Computed values

| crystal | symmetry | case | method | remark | result |
|---|---|---|---|---|---|
| Ta((CH3)3CN)(N(CH3)2)3 + Si2H6 → Ta(SiH3NC(CH3)3)(N(CH3)2)3(SiH3) (addition, gas phase) | - | - | PW6B95-D3(BJ)//ωB97X-D3(BJ) | not checked against measurements | enthalpy of reaction at 298 K -30.0 kJ/mol |
| subsurface interstitial O under the Si/Ti-terminated Ti5Si3(0001) surface | - | 2.1 O atoms/nm², most stable site up to 2.15 Å deep | rev-vdW-DF2 | - | maximum host-atom displacement Δr_max 0.11 Å; host strain energy E_strain 0.13 eV |
| S substituting for Al at the coincidence interface of RuAl(110) with O-terminated α-quartz SiO2(0001) | - | one solute atom per 1.26 nm², matched at 10:6 surface cells, rotated by 0°, SiO2 strained by 1.1% and -1% | RPBE | the same calculation in r2SCAN missed its lab check; an idealized interface, with no sites tried inside the SiO2; the partner has distorted; the host has moments that may be an artifact; the interface was relaxed in a higher electronic state; the conductor would break within itself first; the fracture surfaces are metastable; the bare oxygen-rich face may have a lower form | free-surface minus interface segregation energy per solute atom (Rice-Wang, negative = embrittling), with the solute on the RuAl fracture surface -0.98 eV |
| amorphous mixed oxide of indium, gallium and zinc in the atomic proportions 1:1:4 | - | O atom (bonded to 1 In, 1 Ga and 2 Zn; 3.89 Å from the defect) at interstitial H (charge -1; as a hydroxyl; nearest metals Ga at 2.4 Å, Ga at 2.6 Å, Ga at 2.6 Å, Zn at 2.7 Å and Zn at 2.8 Å) | HSE06 on r²SCAN geometries | such values missed their lab check; a learned potential made the glass; it may ionize in a larger cell; metals trap two of the electrons, and in HSE06 such forms are almost never as stable as charge +1; includes a lasting rearrangement of the glass | ¹⁷O quadrupolar coupling constant C_Q -1.84 MHz |
| gas-phase dissociative electron attachment e⁻ + ScCp2(SH) → ScCp(SH) + Cp⁻ | - | - | PBE0-D3(BJ)//ωB97X-D3(BJ) | not checked against measurements | thermodynamic energy threshold E_thr at 0 K 2.54 eV |
| amorphous Al2O3 on β-Ga2O3(-201) | - | O atom (bonded to 4 Ga at 1.85 to 2.17 Å; 5.0 Å from the defect's centre; 3.4 Å into the β-Ga2O3 from the interface) at an O vacancy (charge 0; 3.1 Å into the β-Ga2O3 from the interface) in a stack | hybrid DFT (HSE06) | one small model of the interface; the glass has partly ordered | IAO-derived net atomic charge q(O) in the ground state -0.75 e |
| otherwise hydrogen-terminated Si(110) surface | - | reaction Ga(CH3)2* + H* → GaCH3* + CH4(g) (elimination from an adsorbed fragment; the group's CH3 leaves with the other site's H) at two bonded surface atoms (Ge-Ga(CH3)2 and Ge-H), simulation box cross-sectional area: 1.25 nm2 | rev-vdW-DF2//r²SCAN+rVV10 | not checked against measurements | reaction energy to the separated products 0.52 eV; ΔE_rxn to the separated products at the best site found 0.45 eV; reaction energy with the products still adsorbed 0.37 eV; desorption energy of the gas-phase product 0.15 eV |
| SiClN(CH3)2 adsorbed on Sc/Si-terminated ScSi(010) (axes c < a < b) | - | - | optB88-vdW//rev-vdW-DF2 | the same calculation in rev-vdW-DF2 missed its lab check; some starts fell apart, so it may be short-lived | formation energy, gas references CH4, NH3, SiH4, HCl and H2 -0.58 eV |
| gaseous RuO2F | - | name: fluorodioxoruthenium | binary-encounter-Bethe (BEB) theory on G0W0 levels//ωB97X-D3(BJ) | not checked against measurements | total electron ionization cross section at 12 eV 0.109 Å²; total electron ionization cross section at 15 eV 0.568 Å²; total electron ionization cross section at 20 eV 2.16 Å²; total electron ionization cross section at 30 eV 4.78 Å²; total electron ionization cross section at 50 eV 7.39 Å²; total electron ionization cross section at 70 eV 8.36 Å² |
| (10-14) MnCl2 surface | - | reaction Mn(PEt3)* + 2 Cl* → Mn vacancy + MnCl2(PEt3)(g) at a top Mn atom (originally bonded to 5 Cl), periodic surface cell, 1.58 nm² in area | ωB97M-V//r²SCAN+rVV10 | not checked against measurements | energy change on desorption of the etch product 3.31 eV |
| 4H-carborundum | P63mc, No. 186 | Si-site vanadium next to Si-site Sc, Si(k) and Si(k) sites, total magnetization 1 μ_B (q = +1) and 0 μ_B (q = 0), metastable structure at q = 0 | hybrid DFT (HSE06) | such energies were too low in their lab check | vertical transition energy for radiative electron capture, initial charge state +1 2.60 eV; vertical optical transition energy for hole ionization at q = +1 0.54 eV |
| rearranged form of fluorinated β-Ga2O3(010), with terminal F and bridging F | - | recoil ejection of O from the surface, kick 50° from the outward normal at a random open azimuth to the O atom, which has 3 O-Ga bonds to the surface and lies 1.75 Å below the highest atom, 1.37 nm² cell at 0 K, one trajectory after a recoil of 12.45 eV | r²SCAN molecular dynamics | - | increase in potential energy at t = 6.87 fs 2.92 eV; increase in potential energy at t = 14.79 fs 7.67 eV; increase in potential energy at t = 25.26 fs 8.12 eV; increase in potential energy at t = 36.03 fs 9.09 eV; increase in potential energy at t = 48.69 fs 10.41 eV; increase in potential energy at t = 66.17 fs 10.35 eV |